Simulation summary

Task: estimate the GGA-PBEsol result for the strontium ruthenium aluminum oxide Sr2RuAlO6 (Fm-3m, no. 225) (remark: not the ground state).
Answer: total magnetic moment per atom 0.24 μB per atom

Q: What does GGA-PBEsol give for MnSbO2I (P21/m, no. 11) (remark: not the ground state)?
A: The total magnetic moment per atom is 1.00 μB per atom.

Q: What does MS1 give for K2VBr3F (Immm, no. 71) (remark: not the ground state)?
A: The total magnetic moment per atom is 0.43 μB per atom.

Q: What does PBEsol+SOC give for intermetallic LaTi2Ga2 (I4/mmm, no. 139) (at the lattice parameters of LaSc2Ga2)?
A: The total magnetic moment per atom is 0.39 μB per atom.

Experiment gives Fe2CoGa (L2_1, Fm-3m) a saturation moment per atom of 1.27 μB.
Q: What does HSE give for Fe2CoGa (F-43m)?
A: The total magnetic moment per atom is 1.90 μB per atom.

Task: estimate the GGA-PBEsol result for the iron gallium silicide Fe3GaSi2 (P6/mmm, no. 191) (ε_biax = +0.8% in the (0001) plane).
Answer: total magnetic moment per atom 0.00 μB per atom

Task: estimate the LDA result for intermetallic MoRhNi (P63/mmc, no. 194).
Answer: total magnetic moment per atom 0.00 μB per atom

Task: estimate the optB86b-vdW result for intermetallic TiMnIrNi (Pmmm, no. 47) (remark: not the ground state).
Answer: total magnetic moment per atom 0.89 μB per atom